Simulation summary

Ti5CuSb3 (P63/mcm), (10-11) surface, ending in half a plane of Ti2Cu over Sb by DFT-r2SCAN -> work function 3.79 eV
kappa-Zr<sub>9</sub>Mo<sub>4</sub>O<sub>3</sub>, (10-10) slab, outermost layer 2 Zr, subsurface 2 Zr and 4 O by DFT-r2SCAN -> work function 3.46 eV
CuCr2S4 (Fd-3m), (110) surface, ending in S over Cr by DFT-r2SCAN -> work function 5.90 eV
3R-silver nickel oxide, (01-12) slab, outermost layer O, subsurface AgNi by DFT-r2SCAN -> work function 5.28 eV
π-phase Mg<sub>3</sub>FeAl<sub>9</sub>Si<sub>5</sub>, (0001) slab, outermost layer Mg<sub>3</sub>Si, subsurface 2 Si by DFT-r2SCAN -> work function 4.00 eV
Mo1 O6 Rh2 (P4<sub>2</sub>/mnm, #136), (110) slab, outermost layer 3 O, subsurface Rh<sub>4</sub>Mo<sub>2</sub>O<sub>6</sub> by DFT-r2SCAN -> work function 5.85 eV
Heusler Ru<sub>2</sub>CrGe, (110) slab, outermost layer Ru<sub>2</sub>CrGe, subsurface Ru<sub>2</sub>CrGe by DFT-r2SCAN -> work function 4.48 eV
La4B2CI5 (C2/m), (001) surface, ending in I over I by r2SCAN+rVV10 -> work function 4.26 eV